Simulation summary

r²SCAN run on Heusler Co2FeIn finished: enthalpy of formation = 0.04 eV/atom
r²SCAN run on Mg2AlCr3S8 (R-3m) finished: enthalpy of formation = -1.28 eV/atom
r²SCAN run on HfMnSb2 (P-3m1) finished: enthalpy of formation = -0.44 eV/atom
r2SCAN+rVV10 run on CsAuTe (Pmma) finished: enthalpy of formation = -0.79 eV/atom
r2SCAN+U run on FeSbO4 (I41md) finished: enthalpy of formation = -1.69 eV/atom
r²SCAN run on Pd2B (Pnnm) finished: enthalpy of formation = -0.28 eV/atom
r²SCAN run on Mn3Co2RuAs3 (Amm2, orthorhombic) finished: enthalpy of formation = -0.30 eV/atom
r²SCAN run on palmierite-type K2Sr(SO4)2 finished: enthalpy of formation = -2.23 eV/atom
r²SCAN run on chalcopyrite CuBS2 finished: enthalpy of formation = -0.45 eV/atom
r²SCAN run on Sc2InS (R-3m, rhombohedral) finished: enthalpy of formation = -1.32 eV/atom
r²SCAN run on Mg2SbN3 (C2/m, monoclinic) finished: enthalpy of formation = -0.53 eV/atom
r²SCAN run on NiGaSn (F-43m, cubic) finished: enthalpy of formation = -0.24 eV/atom
r²SCAN run on Mg6Ni16As7 (Fm-3m, cubic) finished: enthalpy of formation = -0.34 eV/atom
r2SCAN+rVV10 run on AgCu2SbTe4 (I-4, tetragonal) finished: enthalpy of formation = -0.04 eV/atom
r²SCAN run on 6H-SrMnO3 (P6_3/mmc, hexagonal) finished: enthalpy of formation = -2.62 eV/atom
r2SCAN+rVV10 run on Li4SnSe4 (Pnma) finished: enthalpy of formation = -1.11 eV/atom